Calculated properties

According to LAK, Ca$_{3}$Ag$_{8}$ [No. 229] (r2SCAN-optimized geometry) has a specific Sharvin conductance, (001) plane of 0.377 ×10¹⁵ S/m², a specific Sharvin conductance, (110) plane of 0.383 ×10¹⁵ S/m² and a specific Sharvin conductance, (111) plane of 0.387 ×10¹⁵ S/m². According to HSE06 hybrid DFT, CrB-type ScSi [No. 63] (remark: not checked against measurements) has a specific Sharvin conductance, (001) plane of 0.822 ×10¹⁵ S/m², a specific Sharvin conductance, (100) plane of 0.262 ×10¹⁵ S/m², a specific Sharvin conductance, (010) plane of 0.326 ×10¹⁵ S/m², a specific Sharvin conductance, (110) plane of 0.279 ×10¹⁵ S/m², a specific Sharvin conductance, (101) plane of 0.632 ×10¹⁵ S/m² and a specific Sharvin conductance, (011) plane of 0.775 ×10¹⁵ S/m². According to DFT (PBEsol), MgNi$_{6}$Si$_{6}$ [No. 191] (r2SCAN-optimized geometry) has a specific Sharvin conductance, (0001) plane of 0.724 ×10¹⁵ S/m², a specific Sharvin conductance, (10$\bar{1}$0) plane of 0.379 ×10¹⁵ S/m², a specific Sharvin conductance, (11$\bar{2}$0) plane of 0.383 ×10¹⁵ S/m² and a specific Sharvin conductance, (10$\bar{1}$1) plane of 0.506 ×10¹⁵ S/m². According to LAK, Li$_{2}$MgTl [No. 225] (r2SCAN-optimized geometry) has a specific Sharvin conductance, (001) plane of 0.634 ×10¹⁵ S/m², a specific Sharvin conductance, (110) plane of 0.658 ×10¹⁵ S/m² and a specific Sharvin conductance, (111) plane of 0.674 ×10¹⁵ S/m². According to DFT (PBEsol), Lu$_{3}$Ir$_{2}$Ge$_{3}$ [No. 63] (relaxed using the r2SCAN functional, a the shortest axis and c the longest) has a specific Sharvin conductance, (111) plane of 0.366 ×10¹⁵ S/m². According to DFT (PBEsol), Y$_{3}$GaC [No. 221] (r2SCAN-optimized geometry) (remark: its Fermi surface is small, so slight doping could change this greatly) has a specific Sharvin conductance, (001) plane of 0.0313 ×10¹⁵ S/m², a specific Sharvin conductance, (110) plane of 0.0293 ×10¹⁵ S/m² and a specific Sharvin conductance, (111) plane of 0.0292 ×10¹⁵ S/m². At the LAK level, LaPd$_{2}$Ga$_{2}$ [No. 129] (r2SCAN-optimized geometry) (remark: a lower, magnetic state may exist) shows a specific Sharvin conductance, (001) plane of 0.276 ×10¹⁵ S/m², a specific Sharvin conductance, (100) plane of 0.712 ×10¹⁵ S/m², a specific Sharvin conductance, (110) plane of 0.679 ×10¹⁵ S/m², a specific Sharvin conductance, (101) plane of 0.666 ×10¹⁵ S/m² and a specific Sharvin conductance, (111) plane of 0.654 ×10¹⁵ S/m². According to HSE06 hybrid DFT, Rh$_{5}$Ge$_{3}$ [No. 55] (at the r2SCAN equilibrium geometry, lattice constants ordered c < a < b) has a specific Sharvin conductance, (111) plane of 0.390 ×10¹⁵ S/m². At the LAK level, Rh$_{3}$In$_{2}$S$_{2}$ shandite (r2SCAN-optimized geometry) shows a specific Sharvin conductance, (0001) plane of 0.332 ×10¹⁵ S/m², a specific Sharvin conductance, (10$\bar{1}$0) plane of 0.363 ×10¹⁵ S/m², a specific Sharvin conductance, (11$\bar{2}$0) plane of 0.364 ×10¹⁵ S/m² and a specific Sharvin conductance, (10$\bar{1}$1) plane of 0.373 ×10¹⁵ S/m². According to HSE06 hybrid DFT, TiP$_{2}$ [No. 62] (r2SCAN-relaxed structure, b < a < c) has a specific Sharvin conductance, (111) plane of 0.189 ×10¹⁵ S/m². According to LAK, HfCoP [No. 62] (r2SCAN-relaxed structure, b < a < c) (remark: its Fermi surface is small, so slight doping could change this greatly) has a specific Sharvin conductance, (001) plane of 0.0439 ×10¹⁵ S/m², a specific Sharvin conductance, (100) plane of 0.0382 ×10¹⁵ S/m², a specific Sharvin conductance, (010) plane of 0.0605 ×10¹⁵ S/m², a specific Sharvin conductance, (110) plane of 0.0565 ×10¹⁵ S/m², a specific Sharvin conductance, (101) plane of 0.0433 ×10¹⁵ S/m² and a specific Sharvin conductance, (011) plane of 0.0579 ×10¹⁵ S/m². According to HSE06 hybrid DFT, SnTaS$_{2}$ [No. 194] (r2SCAN-optimized geometry) has a specific Sharvin conductance, (0001) plane of 0.101 ×10¹⁵ S/m², a specific Sharvin conductance, (10$\bar{1}$0) plane of 0.338 ×10¹⁵ S/m², a specific Sharvin conductance, (11$\bar{2}$0) plane of 0.320 ×10¹⁵ S/m² and a specific Sharvin conductance, (10$\bar{1}$1) plane of 0.338 ×10¹⁵ S/m².